First-principles data

substitutional Pd at the Pt site 1.0 Å below the Si-terminated PtSi(011) surface, axes b < a < c by rev-vdW-DF2 → Pd height above the topmost atoms of the clean surface -0.92 angstrom, off-center displacement of Pd 0.06 angstrom, shortest d(Pd–Si) 2.39 angstrom, shortest d(Pd–Pt) 2.83 angstrom, Bader effective charge of Pd -0.58 e, greatest distance moved by a host atom 0.06 angstrom
Pd in place of one Ni atom 0.1 Å below the Ni/Si-terminated NiSi(010) surface, axes b < a < c by rev-vdW-DF2 → Pd height above the topmost atoms of the clean surface 0.14 angstrom, off-center displacement of Pd 0.23 angstrom, shortest d(Pd–Si) 2.38 angstrom, shortest d(Pd–Ni) 2.72 angstrom, Bader effective charge of Pd -0.60 e, greatest distance moved by a host atom 0.22 angstrom
Pd substituting for one Rh atom 2.2 Å beneath the stepped Rh(211) surface by rev-vdW-DF2 → Pd height above the topmost atoms of the clean surface -2.26 angstrom, off-center displacement of Pd 0.03 angstrom, shortest d(Pd–Rh) 2.65 angstrom, Bader effective charge of Pd -0.06 e, greatest distance moved by a host atom 0.02 angstrom